Computed values

| Formula | Space group | Functional | Result |
|---|---|---|---|
| monoclinic MnZrS₄ | P2/m | r2SCAN+rVV10 | elastic constant C11 129 GPa; elastic constant C12 23.2 GPa; elastic constant C13 11.8 GPa; elastic constant C22 145 GPa; elastic constant C23 11.2 GPa; elastic constant C33 35.5 GPa |
| PdRh2Te6 | C2/m | r2SCAN+rVV10 | elastic constant C44 26.4 GPa; elastic constant C55 43.5 GPa; elastic constant C66 30.2 GPa; elastic constant C15 -13.8 GPa; elastic constant C25 1.1 GPa; elastic constant C35 -11.7 GPa |
| C11H18N2Sn | P-1 | r2SCAN+rVV10 | elastic constant C24 0.2 GPa; elastic constant C25 -0.8 GPa; elastic constant C26 -3.5 GPa; elastic constant C34 1.0 GPa; elastic constant C35 1.0 GPa; elastic constant C36 2.7 GPa |
| orthorhombic Cr₂Ni₆Rh | Fmmm | r2SCAN | elastic constant C44 149 GPa; elastic constant C55 152 GPa; elastic constant C66 127 GPa |
| monoclinic MnWMoO₆ | Pc | r2SCAN+U | elastic constant C44 76.8 GPa; elastic constant C55 77.0 GPa; elastic constant C66 171 GPa; elastic constant C15 -7.7 GPa; elastic constant C25 -0.9 GPa; elastic constant C35 -1.0 GPa |
| trigonal CaMgGa₂Al₂ | P3̄m1 | r2SCAN | elastic constant C11 103 GPa; elastic constant C12 35.9 GPa; elastic constant C13 33.4 GPa; elastic constant C33 72.3 GPa; elastic constant C44 35.3 GPa; elastic constant C14 -7.2 GPa |
| triclinic Ta₆S | P1̄ | r2SCAN | elastic constant C24 -4.5 GPa; elastic constant C25 14.9 GPa; elastic constant C26 -8.0 GPa; elastic constant C34 5.5 GPa; elastic constant C35 -22.1 GPa; elastic constant C36 6.3 GPa |
| orthorhombic ScHf₂P | Cmcm | r2SCAN | elastic constant C44 56.2 GPa; elastic constant C55 106 GPa; elastic constant C66 65.5 GPa |
| orthorhombic ScMo₅ | Cmmm | r2SCAN | elastic constant C11 340 GPa; elastic constant C12 132 GPa; elastic constant C13 187 GPa; elastic constant C22 344 GPa; elastic constant C23 126 GPa; elastic constant C33 337 GPa |
| monoclinic Co₂Rh | Cm | r2SCAN | elastic constant C46 3.6 GPa |
| Y2Al2Ge3 | C2/m | r2SCAN | elastic constant C44 37.5 GPa; elastic constant C55 44.5 GPa; elastic constant C66 38.9 GPa; elastic constant C15 -16.0 GPa; elastic constant C25 0.9 GPa; elastic constant C35 6.7 GPa |
| C18H26K2N2O4S4 | P-1 | r2SCAN+rVV10 | elastic constant C44 9.7 GPa; elastic constant C55 6.0 GPa; elastic constant C66 13.8 GPa; elastic constant C14 -2.2 GPa; elastic constant C15 2.5 GPa; elastic constant C16 -3.4 GPa |